Simulation summary

Crystal; Symmetry; System; Theory; Remark; Oxygen-17 hyperfine interaction tensor eigenvalue closest to zero [MHz]; Principal component of A(¹⁷O) with the second-largest magnitude [MHz]; Principal component of A(¹⁷O) with the largest absolute value [MHz]; Core-polarisation term of the isotropic ¹⁷O HFCC [MHz]
monoclinic HfO2; #14; V_O–W_Hf, charge +2, spin 1, on the O site with 3 Hf at a mean 2.08 Å, about C1 symmetry, nucleus: O with 1 W at 2.00 Å and 2 Hf at 2.12 to 2.14 Å, 2.0 Å from the atom with the most spin; HSE06; -; 0.18; 7.05; -7.37; 2.81
α-Al2O3; R-3c; C on O's site next to F on O's site, charge +1, spin 1, about C1 symmetry, nucleus: O with 4 Al at 1.86 to 1.98 Å, 2.72 Å from the atom with the most spin; HSE06; the ground state is unsure; -8.67; -8.78; -18.6; 2.32